First-principles data

Task: estimate the transition-state theory on r2SCAN+rVV10 (no better than guessing on published processes) result for the initial uptake of bis(ethylcyclopentadienyl)ruthenium after the inhibitor 1-hexyne (100 Pa; a layer with a one-molecule gap in each cell wherever it stays) on bare Ru(0001) versus methylated amorphous SiO2 (a model of SiOCH), with 2.8 Si-CH3 and 1.4 OH per nm² (precursor at 10 Pa) (remark: this method missed its lab check on sticking probabilities; first steps on ideal surfaces, not a film's selectivity; one patch of a glass that a learned potential made; the limits are for a further step that takes 1 s or no time; the slab may have a lower form; this approach missed its lab check on selectivity; uptake on Ru(0001) is rough; uptake on SiOCH may be too high).
Answer: lower limit of log10 of the uptake-rate ratio Ru(0001)/SiOCH at 150 °C -7.3 and upper limit of the common logarithm of the uptake rate on Ru(0001) divided by that on SiOCH, 150 °C -3.4